| compound | case | theory | shortest bond length from Ta to Cl [Å] | longest bond length from Ta to Cl [Å] | shortest bond length from Ta to hydroxide [Å] | longest bond length from Ta to hydroxide [Å] | bond length from Ta to water [Å] |
|---|---|---|---|---|---|---|---|
| uncharged aqueous species [TaCl₂(OH)₃(H₂O)] | octahedral, S = 0 | B3LYP-D4/C-PCM with no outer waters | 2.452 | 2.477 | 1.875 | 1.918 | 2.267 |